DFT results

Q: What does GGA-PBEsol give for LiTiPtGa (F-43m)?
A: The average volume per atom is 14 Å³/atom.

Q: What does LDA give for Cd<sub>4</sub>S<sub>3</sub>Se (Amm2, no. 38)?
A: The average volume per atom is 25 Å³/atom.

Q: What does r²SCAN give for ZrVLi (P4/nmm) (at 2.5 GPa)?
A: The average volume per atom is 18 Å³/atom.

Q: What does AFQMC give for potassium barium phosphide (KBaP) (F-43m, no. 216)?
A: The average volume per atom is 37 Å³/atom.

Q: What does PET-MAD-S 1.6 (machine-learned potential) give for lithium zinc fluoride (Li<sub>2</sub>ZnF<sub>4</sub>) (I4/mmm, no. 139)?
A: The average volume per atom is 12 Å³/atom.

Task: estimate the PET-MAD-S 1.6 (machine-learned potential) result for NaLiCdSiS2Se2 (P1).
Answer: average volume per atom 24 Å³/atom

Task: estimate the Tersoff (force field) result for Si<sub>3</sub>C (Imm2, no. 44) ((001)-plane biaxial strain: -3%).
Answer: average volume per atom 14 Å³/atom

Task: estimate the r²SCAN+rVV10 result for SnMoSSe<sub>3</sub> (P3m1, no. 156) (under 1.5 GPa pressure).
Answer: average volume per atom 22 Å³/atom